Computed values

Ba2SrTi3O9 (Pmm2), +0.5% uniaxial strain along [100] by r2SCAN → largest Ba–ligand distance in the first coordination shell 2.891 Å, mean lateral strain ε_lat -0.167 %
ordered Ba0.5Sr0.5TiO3 (Amm2), -1% uniaxial strain along [100] by PBEsol → largest Ba–ligand distance in the first coordination shell 2.881 Å
BaSi (Cmcm), -1.5% biaxial strain in the (001) plane by PBEsol → largest Ba–ligand distance in the first coordination shell 4.117 Å, εzz (z normal to the (001) plane) 0.691 %
SmBCO (samarium barium copper oxide), +1.2% biaxial strain in the (001) plane by PBEsol → largest Ba–ligand distance in the first coordination shell 2.956 Å, εzz (z normal to the (001) plane) -1.006 %